{"formula": "4H-ZnS", "sg": "P63mc", "xc": "DFT-r2SCAN", "crystal density [g/cm³]": 4.13, "E_compound − E_competing phases [meV atom⁻¹]": -598, "crystal binding energy relative to isolated atoms [eV per atom]": 3.19, "lab value": "ZnS (phase not stated): density = 4100 kg/m³, or 4.1 g/cm³ (Ag-activated scintillator), cohesive energy = 3.18 eV per atom (printed per chemical bond, four bonds per atom pair)"}